Calculations on Ga3Al4P7 (I-4m2) (cell parameters taken from Ga3Al4As7) with HSE yield a computed band gap of 2.35 eV.